When the aqueous Ga(OH)2(H2O)-OGa(OH)2(H2O) + H2SO4 reaction (Ga–O cleavage, Ga2O3 cluster model) (pathway with the new ligand coordinating to the metal first, 3 additional explicit waters, preformed etchant complex at 1 mol/L) is calculated with ωB97M-V/SMD//B3LYP-D4 (remark: this method missed its lab check; the metal has fewer neighbors than in many solids, so may react far more easily than its film; the metal may hold too few waters; ωB97M-V's barriers on metals are below measured ones; forms with a further bridge, which can be much lower, were left out), the continuum solvation part of the Gibbs energy barrier at 25 °C is -11.7 kJ/mol, the zero-point part of the Gibbs energy barrier at 25 °C is -6.6 kJ/mol and the entropic (-TΔS) part of the Gibbs energy barrier at 25 °C is 4.6 kJ/mol.